First-principles data

ZnGa4As4S (R3m, no. 160), at T = 300 K / r2SCAN meta-GGA / lattice thermal conductivity 20 W/(m·K) / isotopically pure κph 21 W/(m·K) / lattice thermal conductivity including grain-boundary scattering (100 nm grains) 8.4 W/(m·K) / lattice heat diffusivity 12 mm²/s / volumetric heat capacity at constant volume 1.73 MJ/(m³ K) / heat-capacity-weighted anharmonic linewidth (% of frequency) 1.0
CsTmCdTe3 (Cmcm, no. 63), at T = 300 K / r²SCAN+rVV10 / lattice thermal conductivity along the a axis 1.6 W/(m·K) / phonon thermal conductivity along b 0.47 W/(m·K) / κph ∥ c 1.2 W/(m·K)